Simulation summary

Formula & Symmetry & System & Method & Remark & Result \\
\hline
Pt$_7$Ag$_2$(0001) surface & P$\bar{3}$1m & 20.7 Å film & EAM (force field) & - & E$_{surf}$ 2.6 J m⁻² \\
Mo$_4$Se$_2$STe$_5$ & Cm & - & r2SCAN+rVV10 & - & volume per atom 24 Å³/atom \\
MgCdPbHgSe$_4$ & I$\bar{4}$ & - & PET-OMat-S (machine-learned potential) & doubtful: the cell and its end members may not have kept one structure & formation energy referenced to the I$\bar{4}$2m phases of MgCd$_2$HgSe$_4$ and MgPb$_2$HgSe$_4$ 4.737 meV atom⁻¹ \\
Ir$_7$Rh$_3$ & C2/m & - & HSE03 & - & theoretical band gap E$_g$ 0.0 eV \\